Simulation summary

According to hybrid DFT (HSE06), a (100)-oriented Mg1 Na2 Se4 Sn1 surface in I-4 (6.9 Å film) (remark: doubtful: it includes the strain energy of another functional's geometry) has a surface energy γ of 0.31 J/m^2. According to PET-OMAD-S+D3(BJ) (machine-learned potential), a (010)-oriented Cd2 Mg2 S1 Te3 surface in Cm (4.4 Å film) has a surface energy γ of 0.49 J/m^2. According to PET-OMat-S (machine-learned potential), the (11-20) surface of LaAuSi in P-6m2 (10.8 Å film) has a surface energy γ of 1.13 J/m^2. At the DFT-PBEsol level, a (10-10)-oriented Ca3 S1 Te2 surface in P6_3/mmc (3.7 Å film) shows a surface energy γ of 0.70 J/m^2. According to DFT-PBEsol, a (100)-oriented Co3 Ga1 surface in I4/mmm (5.4 Å film) has a surface energy γ of 2.44 J/m^2. At the r2SCAN+SOC level, the (100) surface of MgMo2Si2 in P4/mbm (13.2 Å film) shows a surface energy γ of 2.60 J/m^2. According to hybrid DFT (HSE06), the (010) surface of CuCd2GaS4 in Cm (7.8 Å film) has a surface energy γ of 0.28 J/m^2. At the AM05 level, a (001)-oriented Ca1 La4 N4 surface in I4/m (10.5 Å film) (remark: doubtful: it includes the strain energy of another functional's geometry) shows a surface energy γ of 0.60 J/m^2. According to MACE-MPA-0 (machine-learned potential), the (11-20) surface of ZnBi2O6 in P-31m (8.2 Å film) has a surface energy γ of 0.58 J/m^2. According to DFT-PBEsol, a (010)-oriented Cu2 Hg1 S1 Se3 Si1 surface in Cm (12.0 Å film) has a surface energy γ of 0.48 J/m^2. According to DFT-PBEsol, the (001) surface of TaCo2B4 in Immm (12.4 Å film) has a surface energy γ of 2.89 J/m^2. According to DFT (r2SCAN), a (101)-oriented H2 Hf2 Pd1 surface in I4/mmm (6.1 Å film) has a surface energy γ of 1.96 J/m^2. According to DFT (r2SCAN), a (110)-oriented Mg4 Sn3 Zn1 surface in P4/mmm (6.8 Å film) has a surface energy γ of 0.55 J/m^2. According to HISS, the (010) surface of TiRh in Cmcm (9.3 Å film) (remark: doubtful: it includes the strain energy of another functional's geometry) has a surface energy γ of 2.04 J/m^2. At the DFT (r2SCAN) level, the (010) surface of LiP in P21/c (7.4 Å film) shows a surface energy γ of 0.78 J/m^2. At the DFT (r2SCAN) level, a (110)-oriented Cu2 S2 Se1 Sn1 surface in Cmc2_1 (5.8 Å film) shows a surface energy γ of 0.43 J/m^2. According to DFT (LDA), the (110) surface of Mg2NiCu in Fm-3m (4.3 Å film) has a surface energy γ of 1.39 J/m^2. At the DFT-PBEsol level, a (100)-oriented P1 Ru1 S1 surface in P2_1/c (5.3 Å film) shows a surface energy γ of 1.43 J/m^2. At the DFT (LDA) level, the (100) surface of β-WB in Cmcm (4.7 Å film) (remark: doubtful: it includes the strain energy of another functional's geometry) shows a surface energy γ of 4.37 J/m^2. According to vdW-DF3-opt2, the (101) surface of LaSc5Zn4 in P4/mmm (13.1 Å film) (remark: doubtful: it includes the strain energy of another functional's geometry) has a surface energy γ of 1.49 J/m^2. At the hybrid DFT (HSE06) level, the (100) surface of GdTe2 in P4/nmm (8.8 Å film) (remark: doubtful: it includes the strain energy of another functional's geometry) shows a surface energy γ of 0.41 J/m^2. At the MS-B86bl level, a (100)-oriented Al2 Ir2 La1 surface in P4/nmm (6.4 Å film) (remark: doubtful: it includes the strain energy of another functional's geometry) shows a surface energy γ of 1.62 J/m^2. At the MS-B86bl level, a (110)-oriented Pd1 Pt2 surface in I4/mmm (5.9 Å film) (remark: doubtful: it includes the strain energy of another functional's geometry) shows a surface energy γ of 1.98 J/m^2. According to DFT-PBEsol, a (010)-oriented Al2 Te3 surface in Cc (12.7 Å film) has a surface energy γ of 0.35 J/m^2.